DFT results

| compound | space group | case | theory | remark | binding energy to the dislocation (positive if they attract, charge -1) [eV] |
|---|---|---|---|---|---|
| cubic zinc telluride | F-43m | Na_Zn at the Zn core of the 30° Shockley partial dislocation, Burgers vector 1/6⟨112⟩, line along ⟨110⟩, glide plane (111), core structure: glide set, unreconstructed, one defect per 17.3 Å of line | r2SCAN | this method missed its lab check in Si; includes the potential of a charged line, which depends on the cell | 0.93 |